Formula  Symmetry  Method  Result
GdCoH3  Cmcm  r²SCAN  hole effective mass along the a axis 2.1 m0; hole effective mass along c 2.8 m0; hole effective mass along [010] 11 m0
Pt5Ni6  No. 1  r²SCAN  unscreened plasma frequency 4.19 eV; root mean square (RMS) electron velocity on the Fermi surface 3.52 ×10⁵ m/s; electrical resistivity times electron MFP 13.1 ×10⁻¹⁶ Ω m²; smallest principal plasma frequency 3.83 eV; largest principal value of ωp 4.49 eV; ρλ along the most favorable axis 12.3 ×10⁻¹⁶ Ω m²
Rb2S3  Cmc21  HSE  calculated electronic band gap 2.4 eV
Bi2SnSc6Te3  No. 12  r2SCAN+rVV10  DOS at the Fermi level 0.39 per eV per atom